Calculated properties

With r²SCAN, we obtain for an O atom (bonded to 2 In, 1 Ga and 1 Zn; 3.14 Å from the defect) at an O vacancy (charge 0; the missing O was bonded to 2 In, 1 Ga and 1 Zn; nearest metals In at 2.0 Å, In at 2.1 Å, Ga at 2.4 Å, Zn at 2.4 Å and In at 3.2 Å) in a-InGaZnO4 (remark: not checked against measurements; a learned potential made the glass; with the core hole its sign may differ) an initial-state O 1s binding-energy shift (relative to its element's mean in the defect-free film) of -0.10 eV and an initial-state O 1s binding-energy shift (relative to the same atom without the defect) of -0.13 eV.
Calculations on an O atom (bonded to 1 In, 1 Ga and 1 Zn; 3.52 Å from the defect) at an O vacancy holding two H (charge +2; as one H on metal and a hydroxyl; the missing O was bonded to 2 In and 2 Zn; nearest metals In at 2.2 Å, In at 2.6 Å, Zn at 2.7 Å, Zn at 3.0 Å and In at 3.8 Å) in a-In–Ga–Zn–O with cation ratio In:Ga:Zn = 2:1:2 with r²SCAN (remark: not checked against measurements; a learned potential made the glass; the structure isn't a minimum in HSE06; without the cell's charged background, about 0.2 eV higher per unit of positive charge; with the core hole its sign may differ) yield an initial-state O 1s binding-energy shift (relative to its element's mean in the defect-free film) of -0.02 eV and an initial-state O 1s binding-energy shift (relative to the same atom without the defect) of 0.17 eV.